Computed values

Task: estimate the r²SCAN result for an ordered alloy with C on 1 of 8 In sites in InP (F-43m) (neutral In7CP8 cell of symmetry R3m) (remark: good to about 1 Å³).
Answer: volume change per C atom relative to the pure host -20.5 Å^3